Simulation summary

At the DFT (r2SCAN) level, BaSrZrNbO6 (F-43m) shows a colour CIELAB (L*) of 27, a colour CIELAB (a*) of -6, a colour CIELAB (b*) of -12 and a colour CIELAB (C*) of 13. At the DFT (r2SCAN) level, Mg3PdGa (Pm) shows a colour CIELAB (L*) of 89, a colour CIELAB (a*) of -1, a colour CIELAB (b*) of 1 and a colour CIELAB (C*) of 1. According to DFT (r2SCAN), TaNb2W2 (Cmcm) has a colour CIELAB (L*) of 79, a colour CIELAB (a*) of 1, a colour CIELAB (b*) of 2 and a colour CIELAB (C*) of 2. At the DFT (r2SCAN) level, tetragonal YZr2Co2 (I4/mmm) shows a colour CIELAB (L*) of 79, a colour CIELAB (a*) of -3, a colour CIELAB (b*) of -1 and a colour CIELAB (C*) of 3. According to DFT (r2SCAN), Ca3AuGa3 (C2/m) has a colour CIELAB (L*) of 79, a colour CIELAB (a*) of -1, a colour CIELAB (b*) of 6 and a colour CIELAB (C*) of 6. At the DFT (r2SCAN) level, rhombohedral ScCu4Si2 (R-3m) shows a colour CIELAB (L*) of 69, a colour CIELAB (a*) of 20, a colour CIELAB (b*) of 3 and a colour CIELAB (C*) of 21. According to DFT (r2SCAN), tetragonal Y2Pd3ZnSi4 (P-4m2) has a colour CIELAB (L*) of 73, a colour CIELAB (a*) of -1, a colour CIELAB (b*) of -1 and a colour CIELAB (C*) of 1. At the DFT (r2SCAN) level, tetragonal BaCa2LaNi (P4/mmm) shows a colour CIELAB (L*) of 80, a colour CIELAB (a*) of -1, a colour CIELAB (b*) of 3 and a colour CIELAB (C*) of 3. At the r2SCAN+rVV10 level, NbTeSe (R3m) shows a colour CIELAB (L*) of 67, a colour CIELAB (a*) of -1, a colour CIELAB (b*) of -2 and a colour CIELAB (C*) of 2. At the DFT (r2SCAN) level, cubic AgV4S8 (F-43m) shows a colour CIELAB (L*) of 61, a colour CIELAB (a*) of 10, a colour CIELAB (b*) of -4 and a colour CIELAB (C*) of 11. At the DFT (r2SCAN) level, Hf5Sb (C2/m) shows a colour CIELAB (L*) of 77, a colour CIELAB (a*) of 3, a colour CIELAB (b*) of 2 and a colour CIELAB (C*) of 3. At the DFT (r2SCAN) level, trigonal Sc2MgCu3 (P-3m1) shows a colour CIELAB (L*) of 73, a colour CIELAB (a*) of 10, a colour CIELAB (b*) of 12 and a colour CIELAB (C*) of 16. According to DFT (r2SCAN), tetragonal Sc2Ir5InB2 (P4/mbm) has a colour CIELAB (L*) of 77, a colour CIELAB (a*) of -3, a colour CIELAB (b*) of 5 and a colour CIELAB (C*) of 5. At the DFT (r2SCAN) level, tetragonal BaMgTl (P4/nmm) shows a colour CIELAB (L*) of 73, a colour CIELAB (a*) of 9, a colour CIELAB (b*) of -7 and a colour CIELAB (C*) of 11. At the DFT (r2SCAN) level, C14 Mo2Co3Si shows a colour CIELAB (L*) of 82, a colour CIELAB (a*) of -1, a colour CIELAB (b*) of 1 and a colour CIELAB (C*) of 1. At the DFT (r2SCAN) level, Y2ScCBi (P4/mmm) shows a colour CIELAB (L*) of 64, a colour CIELAB (a*) of 5, a colour CIELAB (b*) of 0.00 and a colour CIELAB (C*) of 5. According to DFT (r2SCAN), cubic HfNbMoIr (F-43m) has a colour CIELAB (L*) of 81, a colour CIELAB (a*) of 0.00, a colour CIELAB (b*) of -5 and a colour CIELAB (C*) of 5. At the DFT (r2SCAN) level, orthorhombic Mg5Pd2 (Ibam) shows a colour CIELAB (L*) of 91, a colour CIELAB (a*) of 0.00, a colour CIELAB (b*) of 5 and a colour CIELAB (C*) of 5. At the DFT (r2SCAN) level, rhombohedral Nb5Al2C3 (R-3m) shows a colour CIELAB (L*) of 77, a colour CIELAB (a*) of 2, a colour CIELAB (b*) of 3 and a colour CIELAB (C*) of 4. At the DFT (r2SCAN) level, monoclinic Mg2RuGe2 (C2/m) shows a colour CIELAB (L*) of 74, a colour CIELAB (a*) of 1, a colour CIELAB (b*) of 0.00 and a colour CIELAB (C*) of 1. According to DFT (r2SCAN), monoclinic AuZn5Ga2 (Cm) has a colour CIELAB (L*) of 87, a colour CIELAB (a*) of -1, a colour CIELAB (b*) of -2 and a colour CIELAB (C*) of 2. According to r2SCAN+rVV10, rhombohedral Ag3Sc3TiTe8 (R-3m) has a colour CIELAB (L*) of 65, a colour CIELAB (a*) of 2, a colour CIELAB (b*) of -3 and a colour CIELAB (C*) of 4. At the DFT (r2SCAN) level, orthorhombic Sc4CuGaO (Cmcm) shows a colour CIELAB (L*) of 78, a colour CIELAB (a*) of 0.00, a colour CIELAB (b*) of 3 and a colour CIELAB (C*) of 3. At the DFT (r2SCAN) level, DyMn2Si2 (I4/mmm) shows a colour CIELAB (L*) of 74, a colour CIELAB (a*) of 3, a colour CIELAB (b*) of 0.00 and a colour CIELAB (C*) of 3.